Computed values

According to r2SCAN+rVV10, the reaction C5H13O2Si* + H2O → C5H14O3Si + H* at a full inhibitor layer of trimethoxy(propyl)silane (bound by Si(nPr)(OMe)3 → SiC5H13O2* + CH3O*; 1.7 per nm²) on TiN (100), bare (1.78 nm² supercell) (remark: this method missed its lab check on layers' densities and losses; other bonds change too) has an activation energy from the adsorbed state of 1.57 eV, an energy of the transition state with respect to the separated reactants of 0.89 eV and an E(separated products) − E(separated reactants) of 1.34 eV.
At the r2SCAN+rVV10 level, the reaction C8H11O2Si* + H2O → C8H12O3Si + H* at a full inhibitor layer of trimethoxy(phenyl)silane (bound by SiPh(OMe)3 + H* → SiC8H11O2* + CH4O; 2.5 per nm²) on amorphous HfO2 with 6.7 OH per nm² (1.19 nm² cell) (remark: this method missed its lab check on layers' densities and losses; a higher saddle may lie on the way; one patch of a glass that a learned potential made) shows an activation energy from the adsorbed state of 1.63 eV and an energy of the transition state with respect to the separated reactants of 0.82 eV.
At the r2SCAN+rVV10 level, the reaction Ru(PhEt)(Et-chd) → Ru(PhEt)* + Et-chd (Ru(PhEt)(Et-chd) = (1-ethyl-1,4-cyclohexadiene)(ethylbenzene)ruthenium) on non-crystalline Si3N4 with areal densities of 4.3 F and 4.3 NH per square nanometre (1.16 nm² supercell) (remark: this method missed its lab check on barriers; a higher saddle may lie on the way; a lower path may exist; an approximate top, which may be no true saddle; crowded by its periodic images; its edge-sharing tetrahedra may be unusually reactive; one patch of a glass that a learned potential made; the slab has a lower form) shows an activation energy from the adsorbed state of 2.05 eV.
At the optB88-vdW//r2SCAN+rVV10 level, the reaction Hf(MeCp)2Me(OMe) → Hf(MeCp)2Me* + OMe* (Hf(MeCp)2Me(OMe) = methoxo(methyl)bis(methylcyclopentadienyl)hafnium) on Ru(0001), with a quarter layer of O in hcp hollows (2×2) (1.01 nm² cell) (remark: r2SCAN+rVV10 missed its lab check on barriers; a lower path may exist; crowded by its periodic images) shows an activation energy from the adsorbed state of 0.62 eV and an energy of the transition state with respect to the separated reactants of -0.90 eV.
At the rev-vdW-DF2//r2SCAN+rVV10 level, the reaction Mo(PhEt)(PhEt·H)* + H2 → Mo(PhEt·H)(H2)* + PhEt (with the co-reactant's H-H bond parted) on methylated amorphous SiO2 (a model of SiOCH), with 2.8 Si-CH3 and 1.4 OH per nm², carrying the product of O-H* + Mo(PhEt)2 → O-Mo(PhEt)(PhEt·H)* (1.45 nm² supercell) (remark: not checked against measurements; a lower path may exist; an approximate top, which may be no true saddle; its electronic state is in doubt; one patch of a glass that a learned potential made; the precursor's own reaction is doubtful; the slab may have a lower form) shows an activation energy from the adsorbed state of 1.29 eV and an energy of the transition state with respect to the separated reactants of 1.21 eV.